DFT results

formula  symmetry  case  theory  remark  ⁷³Ge isotropic HF parameter a [MHz]  ⁷³Ge axial hyperfine parameter b (defined by A∥ = a + 2b) [MHz]
diamond-cubic Ge  Fd-3m  S on Ge's site next to interstitial O, at the measured lattice, charge +1, spin 1/2, about C1 symmetry, nucleus: Ge with 4 Ge at 2.44 to 2.45 Å, 3.92 Å from the atom with the most spin  DFT-HSE06  the isotropic part lacks core polarization  -24.4  -1.53
C  Fd-3m  Ge on C's site next to interstitial C, charge -1, spin 1/2, about Cs symmetry, nucleus: Ge with 5 C at 1.80 to 2.08 Å, part of the defect, 2.43 Å from the atom with the most spin  DD-PBE0 on HSE06 geometries  the isotropic part lacks core polarization  -1.02  -0.15
zinc-blende SiGe  F-43m, no. 216  Ga-vacancy pair ($\mathrm{Ga_{Si}}$–$\mathrm{V_{Si}}$), an ordered alloy, charge 0, spin 1/2, about C1 symmetry, nucleus: Ge with 3 Si at 2.40 to 2.41 Å, with the most spin  PBEsol on HSE06 geometries  the isotropic part lacks core polarization  -81.4  -10.7
hexagonal La$_2$O$_3$  P-3m1, no. 164  Ge-N pair ($\mathrm{Ge_{La}}$–$\mathrm{N_{O}}$), charge +1, spin 1/2, on the O site with 4 La at a mean 2.39 Å, about C1 symmetry, nucleus: Ge with 3 O at 1.78 to 1.82 Å and 1 N at 1.83 Å, part of the defect, 1.83 Å from the atom with the most spin  r2SCAN on HSE06 geometries  this charge is never the stable one; the isotropic part lacks core polarization  21.7  -0.61
argutite (GeO$_2$)  -  Ge-site Ga ($\mathrm{Ga_{Ge}}$), charge 0, spin 1/2, about Cs symmetry, nucleus: Ge with 6 O at 1.83 to 1.97 Å, 1.97 Å from the atom with the most spin  DD-PBE0 on HSE06 geometries  the isotropic part lacks core polarization  6.87  0.25